With r²SCAN, we obtain for Al-Mo co-doped m-HfO2 (P21/c), 12.5 cat% Al and 6.25 cat% Mo (no applied stress, one SQS realization with cell contents Hf26Al4Mo2O64) (remark: not checked against measurements) a relative energy with respect to the ferroelectric Pca2_1 phase of -70.1 meV per formula unit.